{"formula": "(11-20)-oriented Ge2Si7C surface", "sg": "R3m", "case": "film thickness 7.5 Å", "xc": "HSE06", "remark": "doubtful: it includes the strain energy of another functional's geometry", "surface energy γ [J m-2]": 1.13}
{"formula": "(100)-oriented GeSiC surface", "sg": "I-4m2", "case": "film thickness 10.0 Å", "xc": "HSE06", "remark": "doubtful: it includes the strain energy of another functional's geometry", "surface energy γ [J m-2]": 1.32}
{"formula": "(001)-oriented Pt5PdCu6 surface", "sg": "P2/m", "case": "film thickness 6.5 Å", "xc": "vdW-DF2", "remark": "doubtful: it includes the strain energy of another functional's geometry", "surface energy γ [J m-2]": 0.82}
{"formula": "Cs2NaScH6", "sg": "Fm-3m", "case": "(110) surface, 6.3 Å film", "xc": "HSE06", "surface energy γ [J m-2]": 0.27}
{"formula": "(010)-oriented Mn2ZrWO8 surface", "sg": "Cmmm", "case": "film thickness 3.5 Å", "xc": "r2SCAN", "remark": "not the ground state", "surface energy γ [J m-2]": 0.54}
{"formula": "(100)-oriented PdAuSn6Sb2 surface", "sg": "C2", "case": "film thickness 11.6 Å", "xc": "HSE06", "remark": "doubtful: it includes the strain energy of another functional's geometry", "surface energy γ [J m-2]": 0.34}
{"formula": "(10-10)-oriented Hf2Zr3N4 surface", "sg": "P-3m1", "case": "film thickness 5.6 Å", "xc": "SevenNet-l3i5 (machine-learned potential)", "surface energy γ [J m-2]": 1.92}
{"formula": "(10-10)-oriented hexagonal ScRuSi surface", "case": "film thickness 5.9 Å", "xc": "PET-MAD-S 1.6 (machine-learned potential)", "surface energy γ [J m-2]": 2.30}
{"formula": "(001)-oriented SrAgCrTe3 surface", "sg": "P21/m", "case": "film thickness 9.4 Å", "xc": "PBEsol", "surface energy γ [J m-2]": 0.39}
{"formula": "Au2SnBi", "sg": "P-6m2", "case": "(11-20) surface, 8.9 Å film", "xc": "r²SCAN+SOC", "remark": "doubtful: it includes the strain energy of another functional's geometry", "surface energy γ [J m-2]": 0.56}
{"formula": "Ba2Zn2O2SeTe", "sg": "P3m1", "case": "(11-20) surface, 4.2 Å film", "xc": "SevenNet-l3i5 (machine-learned potential)", "surface energy γ [J m-2]": 0.33}
{"formula": "(311)-oriented α-calcium fluoride surface", "case": "film thickness 11.5 Å", "xc": "LDA", "remark": "doubtful: it includes the strain energy of another functional's geometry", "surface energy γ [J m-2]": 1.22, "expt.": "CaF2 (Fm-3m): surface energy = 0.45 J/m² (experimental)"}
{"formula": "(110)-oriented Au5Cu surface", "sg": "P4/mmm", "case": "film thickness 8.1 Å", "xc": "r2SCAN", "surface energy γ [J m-2]": 1.15}
{"formula": "(110)-oriented MgRuIrSn surface", "sg": "F-43m", "case": "film thickness 8.9 Å", "xc": "r2SCAN", "surface energy γ [J m-2]": 1.84}
{"formula": "(11-20)-oriented Sc4ZnC2Bi surface", "sg": "P-6m2", "case": "film thickness 6.7 Å", "xc": "r2SCAN", "surface energy γ [J m-2]": 1.20}
{"formula": "(110)-oriented Pd4Cu5 surface", "sg": "I4/mmm", "case": "film thickness 5.7 Å", "xc": "r²SCAN+rVV10", "surface energy γ [J m-2]": 2.00}
{"formula": "YSeF", "sg": "P63/mmc", "case": "(10-10) surface, 3.5 Å film", "xc": "HISS+SOC", "remark": "doubtful: it includes the strain energy of another functional's geometry", "surface energy γ [J m-2]": 0.61}
{"formula": "V3PN", "sg": "Cmcm", "case": "(110) surface, 5.9 Å film", "xc": "HISS", "remark": "doubtful: it includes the strain energy of another functional's geometry", "surface energy γ [J m-2]": 2.24}
{"formula": "ZrRuSb", "sg": "F-43m", "case": "(110) surface, 19.9 Å film", "xc": "r2SCAN", "surface energy γ [J m-2]": 1.45}
{"formula": "(110)-oriented Ca4AgCuN2 surface", "sg": "Amm2", "case": "film thickness 4.3 Å", "xc": "N12", "remark": "doubtful: it includes the strain energy of another functional's geometry", "surface energy γ [J m-2]": 1.20}
{"formula": "(100)-oriented TaNb8 surface", "sg": "I4/mmm", "case": "film thickness 9.8 Å", "xc": "PBEsol", "surface energy γ [J m-2]": 2.58}
{"formula": "(100)-oriented Ti6CoCu surface", "sg": "I4/mmm", "case": "film thickness 8.4 Å", "xc": "PBEsol", "surface energy γ [J m-2]": 1.98}
{"formula": "GaAlAsSb", "sg": "Pmc21", "case": "(010) surface, 14.4 Å film", "xc": "WC", "remark": "doubtful: it includes the strain energy of another functional's geometry", "surface energy γ [J m-2]": 0.52}
{"formula": "ScNbB3", "sg": "Cmcm", "case": "(001) surface, 7.8 Å film", "xc": "HSE06", "remark": "doubtful: it includes the strain energy of another functional's geometry", "surface energy γ [J m-2]": 3.50}